an isolated pair of neutral Al and As atoms (lowest electronic state found) was studied in scalar-relativistic r2SCAN, where its E_HOMO at R = 1.1 Å equals -7.00 eV, its E_HOMO at R = 1.2 Å equals -7.06 eV, its E_HOMO at R = 1.3 Å equals -7.03 eV, its E_HOMO at R = 1.4 Å equals -6.68 eV, its E_HOMO at R = 1.5 Å equals -6.37 eV and its E_HOMO at R = 1.6 Å equals -6.10 eV.